r2SCAN+rVV10 predicts that the reaction GaH(g) + H* → GaH2* (insertion in a surface bond) at a surface N atom on H-covered GaN(000-1) (H on three top atoms in four, 1.05 nm² cell) has a d(Ga–N) at the TS (bond formed) of 3.08 Å, a d(Ga–H) at the TS (bond formed) of 1.73 Å, a transition-state interatomic distance of the N–H bond broken in the reaction of 1.60 Å and a lower bound on the imaginary mode frequency at the first-order saddle point of 991 1/cm.